Simulation summary

tetragonal LaRhSi2Zn in I-4m2, tetragonal was studied in r2SCAN meta-GGA, where its mean interband ε2 from 800 to 2500 nm equals 27.
Within r2SCAN meta-GGA, Cr2MnGeN in I4/mcm is found to have a mean interband ε2 from 800 to 2500 nm of 24.
trigonal LaNi2P2Sc in P-3m1, trigonal was studied in r2SCAN meta-GGA, where its mean interband ε2 from 800 to 2500 nm equals 21.
Within r2SCAN meta-GGA, trigonal C2ScTe2Y3 in P3m1, trigonal is found to have a mean interband ε2 from 800 to 2500 nm of 4.9.
TbNiGe3 in Cmmm was studied in r2SCAN meta-GGA, where its mean interband ε2 from 800 to 2500 nm equals 25.
orthorhombic CrMnTi in Imma, orthorhombic was studied in r2SCAN meta-GGA, where its mean interband ε2 from 800 to 2500 nm equals 43.
Within r2SCAN meta-GGA, tetragonal C4NbTi4 in I4/m, tetragonal is found to have a mean interband ε2 from 800 to 2500 nm of 25.
hexagonal Ge3IrLa2 in P6/mmm, hexagonal was studied in r2SCAN meta-GGA, where its mean interband ε2 from 800 to 2500 nm equals 25.